Simulation summary

formula & symmetry & method & visible light transmittance of a 10 nm film [%] & width of the energy range where the principal components of Re ε differ in sign [eV] & ⟨ε2^inter⟩ (800–2500 nm) \\
\hline
Cs2ScTe3 & Cmcm, no. 63 & r2SCAN+rVV10 & 84 & 1.43 & 0.15 \\
RaLaBr4 & C2/c & r2SCAN+rVV10 & 87 & 0.77 & 0.51 \\